| Formula | System | Theory | Remark | n-type SBH (polarization away from the interface) [eV] | Electron SBH at the interface on the head side of the polarization vector [eV] | Φ_p (P pointing away from the interface) [eV] | Schottky barrier for holes Φ_Bp (P toward the contact) [eV] |
|---|---|---|---|---|---|---|---|
| short-circuited TiB2(0001)/Pca2_1-Hf0.5Zr0.5O2(001)/TiB2(0001) heterostructure with each electrode terminated by its Ti plane | ferroelectric: ordered alloy, 8 cation layers, single domain, electrodes: AlB2-type TiB2 strained to the ferroelectric, interfaces: abrupt, polarization reference: cubic fluorite | spin-polarized r²SCAN+rVV10 on geometries relaxed without spin | the same calculation in HSE06 missed its lab check; a band edge is near the Fermi level in r2SCAN+rVV10, so carriers may spill into the film | 0.80 | 0.17 | 3.78 | 4.42 |
| a shorted capacitor of polar (Pca21) HfO2 (001) between B-ended TiB2(0001) electrodes | 8 cation planes thick, AlB2-type TiB2 strained to fit the film, abrupt single-domain model, polarization counted from cubic fluorite | TASK on r²SCAN+rVV10 geometries | the same calculation in HSE06 missed its lab check | 2.96 | 3.55 | 2.98 | 2.38 |
| tetragonal (P4mm) BaTiO3(001) sandwiched between short-circuited Pt(001) electrodes | 17 cation planes thick, ending in TiO2, fcc Pt strained to fit the film, abrupt single-domain model | spin-polarized r²SCAN+rVV10 on geometries relaxed without spin | the same calculation in HSE06 missed its lab check; carriers spilled into the film in r2SCAN+rVV10, so barriers and fields reflect a pinned band edge, not the interface | 0.31 | -0.29 | 1.90 | 2.50 |
| a shorted capacitor of tetragonal (P4mm) PbTiO3 (001) between SrO-ended SrRuO3(001) electrodes | 17 cation planes thick, ending in TiO2, cubic perovskite SrRuO3 strained to fit the film, abrupt single-domain model, with Zr in place of all the outermost cations at its top interface, polarized toward the top interface | PBEsol with a finer k-mesh on r²SCAN+rVV10 geometries | the same calculation in HSE06 missed its lab check; sensitive to spin; a band edge is near the Fermi level in r2SCAN+rVV10, so carriers may spill into the film | 1.39 | 0.03 | 0.24 | 1.60 |
| FE HfO2 (orthorhombic, Pca21, (001) orientation) contacted on both sides by TaN(001) electrodes shorted together | 8-cation-layer film, NaCl-type TaN coherently strained to it, single domain, atomically abrupt interfaces, cubic fluorite as the polarization reference | PBEsol on r²SCAN+rVV10 geometries | the same calculation in HSE06 missed its lab check; the electrode is strained by up to 6.4%; an electrode reconstructed | 1.58 | 0.89 | 2.77 | 3.46 |
| a shorted capacitor of polar (Pca21) HfO2 (111) between Si-ended CoSi2(111) electrodes | 6 cation planes thick, fluorite-type CoSi2 strained to fit the film, abrupt single-domain model, polarization counted from cubic fluorite | RPBE on r²SCAN+rVV10 geometries | the same calculation in HSE06 missed its lab check; the electrode is strained by up to 5.3% | 1.64 | 1.93 | 2.92 | 2.63 |
| short-circuited Pt(111)/Hf0.5Zr0.5O2(111)/Pt(111) capacitor with the film in the ferroelectric Pca2_1 phase | monodomain ordered-alloy ferroelectric 6 cation layers thick, fcc Pt constrained to its in-plane lattice, abrupt interfaces, polarization with respect to Fm-3m fluorite | RPBE on r²SCAN+rVV10 geometries | the same calculation in HSE06 missed its lab check; an electrode reconstructed | 2.15 | 2.17 | 1.98 | 1.96 |
| a shorted capacitor of wurtzite Al0.75Sc0.25N (0001) between Ta-ended TaC(111) electrodes | 8 cation planes thick, ordered alloy with zigzag chains of the rarer cation, rock-salt TaC strained to fit the film, abrupt single-domain model | TASK on r²SCAN+rVV10 geometries | the same calculation in HSE06 missed its lab check | 1.95 | 0.96 | 2.69 | 3.68 |
| Ru/o-Hf0.5Zr0.5O2/Ru stack in short circuit ((111)-oriented Pca2_1 film, (0001)-oriented metal) | 6 cation planes thick, ordered alloy, hcp Ru strained to fit the film, abrupt single-domain model, polarization counted from cubic fluorite, with 1/2 O removed for each outermost cation at its top interface, polarized toward the top interface | HSE06 band edges on the r²SCAN+rVV10 line-up | this method missed its lab check | 2.17 | 2.00 | 3.58 | 3.74 |
| a shorted capacitor of polar (Pca21) HfO2 (001) between N-ended NbN(111) electrodes | 8 cation planes thick, rock-salt NbN strained to fit the film, abrupt single-domain model, polarization counted from cubic fluorite | RPBE on r²SCAN+rVV10 geometries | the same calculation in HSE06 missed its lab check; an electrode reconstructed | 2.88 | 3.83 | 1.79 | 0.84 |
| wurtzite-phase Zn0.67Mg0.33O (0001) layer between two grounded N-terminated NbN (111) contacts | 8 cation layers thick, ordered alloy with minority cations in zigzag chains, rock-salt NbN strained to match the film, abrupt interfaces, single domain | PBEsol with a finer k-mesh on r²SCAN+rVV10 geometries | the same calculation in HSE06 missed its lab check; an electrode reconstructed; a band edge is near the Fermi level in r2SCAN+rVV10, so carriers may spill into the film | -0.20 | -0.03 | 1.83 | 1.66 |
| a shorted capacitor of wurtzite Al0.67Sc0.33N (0001) between TiN(001) electrodes | 8 cation planes thick, ordered alloy with zigzag chains of the rarer cation, rock-salt TiN strained to fit the film, abrupt single-domain model | r²SCAN+rVV10 | the same calculation in HSE06 missed its lab check; the electrode is strained by up to 5.6%; a band edge is near the Fermi level in r2SCAN+rVV10, so carriers may spill into the film | 1.13 | 0.08 | 1.87 | 2.92 |
| a shorted capacitor of tetragonal (P4mm) PbTiO3 (001) between TiN(001) electrodes | 17 cation planes thick, ending in TiO2, rock-salt TiN strained to fit the film, abrupt single-domain model | r²SCAN+rVV10 | the same calculation in HSE06 missed its lab check; the electrode is strained by up to 8.1%; sensitive to the k-mesh; carriers spilled into the film in r2SCAN+rVV10, so barriers and fields reflect a pinned band edge, not the interface | -0.02 | -0.41 | 1.96 | 2.35 |
| tetragonal (P4mm) BaTiO3(001) sandwiched between short-circuited Al(001) electrodes | 17 cation planes thick, ending in BaO, fcc Al strained to fit the film, abrupt single-domain model | PBEsol with a finer k-mesh on r²SCAN+rVV10 geometries | the same calculation in HSE06 missed its lab check; an electrode reconstructed; sensitive to spin; carriers spilled into the film in r2SCAN+rVV10, so barriers and fields reflect a pinned band edge, not the interface; rough, as the potential in the film isn't linear | -0.37 | -0.41 | 2.15 | 2.19 |
| Mo/o-Hf0.5Zr0.5O2/Mo stack in short circuit ((001)-oriented Pca2_1 film, (110)-oriented metal) | 10-cation-layer monodomain ordered-alloy film, abrupt interfaces, body-centered cubic molybdenum strained to match, cubic fluorite as the polarization reference | PBEsol with a finer k-mesh on r²SCAN+rVV10 geometries | the same calculation in HSE06 missed its lab check | 1.41 | 1.23 | 2.62 | 2.80 |
| a shorted capacitor of polar (Pca21) Hf0.5Zr0.5O2 (001) between Si-ended CoSi2(001) electrodes | 8 cation planes thick, ordered alloy, fluorite-type CoSi2 strained to fit the film, abrupt single-domain model, polarization counted from cubic fluorite, with 1 O removed for each outermost cation at its top interface, polarized toward the top interface | PBEsol on r²SCAN+rVV10 geometries | the same calculation in HSE06 missed its lab check; the electrode is strained by up to 5.1% | 1.09 | 0.38 | 2.90 | 3.61 |